Calculations on Li₂Tl₃AgIn₆Se₁₂ [Cm] with r²SCAN+rVV10 yield an incompressibility of 49 GPa.

Calculations on Ba₂₀Ca₂₀Mg₁₉Si₃P₃₈ [Cm] with LAK yield a magnetic moment per atom of 0.0 μB per atom.

Calculations on a (111̄) slab of SrLaPrCo₂ThO₈ [Cm] with r²SCAN (remark: may be polar) yield a specific surface energy of 1.0 J m-2.

Calculations on Mg7O6F2 [P-3m1] with r²SCAN yield a modulus of elasticity in shear of 44 GPa and a Young's modulus of 110 GPa.

Calculations on TlBaI3 [Pnma] with r²SCAN yield a volume per atom of 45 Å3/atom.

Calculations on Sc2O2Te [I4/mmm] with r²SCAN+rVV10 yield a volume per atom of 16 Å3/atom.

With r²SCANh, we obtain for Ba₂Sr₆YbS₉ [P3̄1m] a volume per atom of 28 Å3/atom.

With r²SCAN+rVV10, we obtain for Mg₂RuBr₆ [R3̄] a crystallographic density Dx of 4.60 g cm⁻³, an energy relative to competing phases of 42 meV/atom and a cohesive energy of 3.34 eV per atom.

With r²SCAN, we obtain for MgSnI4 [P-3m1] a formation energy per atom of -0.9 eV per atom.

Calculations on GaAl(BO₃)₂ [R3̄] with HSE yield a theoretical VBM–CBM gap of 7.1 eV.

Calculations on Ta₇S [P4/nmm] with r²SCAN+D4 yield an incompressibility of 120 GPa.

Calculations on the (11-20) surface of HfTi2Sn3B2O9N2 [P312] with r²SCAN yield a specific surface energy of 1.0 J m-2.